formula & case & functional & remark & bond length d(N-Si) [angstrom] & d(N–Hf_ads) [angstrom] \\
\hline
β-Si3N4(0001) with 6.0 NH2 and 6.0 NH per nm² & surface N atom (bonded to 2 Si, and to Hf of the adsorbate; 1.5 Å below the adsorbate-free surface's top heavy atom) beside the adsorbed product of the step N-HfCl3* + NH3 → N-HfCl2(NH2)* + HCl (earlier: HfCl4 binds at N-H and loses Cl as HCl), coverage 0.67 per nm² & r2SCAN+rVV10 & the product may have lower forms & 1.70 & 2.11 \\